{"formula": "tetragonal ordered Ba₀.₅Ca₀.₅ScF₅", "sg": "I4/mmm", "xc": "r²SCAN", "298 K rms displacement ⟨u_c²⟩^(1/2) of fluorine atoms [Å]": 0.101, "rms thermal displacement of F atoms normal to the c axis at 298 K [Å]": 0.101}
{"formula": "triclinic TaLa₃O₇", "sg": "P1̄", "xc": "r²SCAN", "rms displacement of O along the a axis at 298 K [Å]": 0.083, "root-mean-square displacement of oxygen atoms along b at 298 K [Å]": 0.092, "298 K rms displacement ⟨u_c²⟩^(1/2) of oxygen atoms [Å]": 0.086}